In3GaTe2Se2 (Pm, monoclinic) by r2SCAN+D3(BJ) -> CBM effective mass 0.14 m₀
Sn3Pt2S10 (C2/m, monoclinic) by HSE06+D3(BJ) -> CBM effective mass 0.73 m₀
AgAuO3 (Cc) by r²SCAN -> CBM effective mass 1.15 m₀
Tl2ReBr6 (C2/m, monoclinic), 2D slab, 1 layer thick by SCAN (remark: not the ground state) -> CBM effective mass 0.88 m₀
Ba3SrO8 (Immm) by r2SCAN+D3(BJ) -> CBM effective mass 0.60 m₀
Ga2SeS (Imm2, orthorhombic), 2D slab, 2-layer by r2SCAN+D3(BJ) (remark: doubtful) -> CBM effective mass 0.37 m₀
TiSi2C3 (Imm2) by BLYP -> CBM effective mass 0.42 m₀
ScSbS3 (P21/m, monoclinic), 2D slab, 1 layer thick by EV93 -> CBM effective mass 0.66 m₀
ScGeBiTe4 (R3m, rhombohedral) by SCAN -> CBM effective mass 0.29 m₀
Li2AlGaSeTe3 (P1, triclinic) by HSE (remark: doubtful) -> CBM effective mass 0.54 m₀
Al2PAs (I-42d, tetragonal) by DFT-LDA (remark: doubtful) -> CBM effective mass 0.31 m₀
LiAuHg4In2S8 (Pm, monoclinic) by PBEsol+D3(BJ) -> CBM effective mass 0.19 m₀
Sn3Se2S4 (P-1, triclinic) by rev-vdW-DF2 (remark: doubtful) -> CBM effective mass 0.34 m₀
In2Al3P2As3 (Imm2, orthorhombic) by TASK -> CBM effective mass 0.37 m₀
Bi2Sb2S3Se3 (Pmc21, orthorhombic), 2D slab, 1 layer thick by HISS -> CBM effective mass 0.17 m₀
CaMnCl4 (P2/m, monoclinic) by BEEF-vdW (remark: doubtful) -> CBM effective mass 2.64 m₀